- tetragonal CaH₄KRb in I4mm, tetragonal, neutral Ca vacancy (V_Ca), 35-atom supercell: PBEsol net spin moment of the cell 2 μB, largest spin moment on one atom 0.268 μB
- α-cristobalite germanium dioxide in P4₁2₁2, tetragonal, Fe atom occupying a Ge lattice site (Fe_Ge), sublattice concentration 1/8: r2SCAN+rVV10 net spin moment of the cell 4 μB, largest spin moment on one atom 3.073 μB